First-principles data

G0W0 with spin-orbit coupling predicts that Be2Te3Zn (space group P3m1) has a calculated band gap of 2.61 eV.
HSE06 gives Ge2SbTe2 (space group R3m) a calculated band gap of 0.35 eV.
HSE06 gives BrCl3CuPd (space group Pbam) a calculated band gap of 2.44 eV.
HSE06 gives B4MoY (space group Pbam) a calculated band gap of 0.52 eV. Measurements on B4MoY (Pbam) find a band gap of 0.28 eV (resistivity vs temperature).
r²SCAN predicts that Al4C7CuHf4 (space group R-3m) has a calculated band gap of 0.00 eV.
HSE06 gives H9K2NaNi3 (space group R-3m) a calculated band gap of 2.76 eV.
HSE06+D3 predicts that AlHgInSe4 (space group I-4) has a calculated band gap of 1.92 eV.
HSE06 predicts that pyrochlore La2O7Ti2 has a calculated band gap of 4.47 eV. Experiment gives La2O7Ti2 (monoclinic perovskite, P21) a band gap of 3.8 eV.
r²SCAN gives FeCo6Si3 (space group P21/m) a calculated band gap of 0.00 eV.
HSE06 predicts that AuCuSiTe4Zn (space group I-4) has a calculated band gap of 1.15 eV.
r2SCAN0 gives HfK2O3 (space group Pmc21) a calculated band gap of 5.36 eV.
HSE06 gives GeSi2N4 (space group R-3) a calculated band gap of 5.30 eV.